dinickel silicide (100) (P4/nmm), 5.1 Å thick by r2SCAN+rVV10 -> γ_surf 2.33 J m-2